Simulation summary

We ran HSE06 on r²SCAN geometries on an O atom (bonded to 2 Ga and 1 Zn; 2.87 Å from the defect) at an O vacancy (charge 0; the missing O was bonded to 3 In and 1 Ga; nearest metals Ga at 1.4 Å, In at 1.9 Å, In at 2.2 Å, In at 2.6 Å and Ga at 3.4 Å) in amorphous InGaZnO4 (a-InGaZnO4) (remark: such values missed their lab check; a learned potential made the glass) and found that its nuclear quadrupole coupling constant C_Q of ¹⁷O is 5.91 MHz.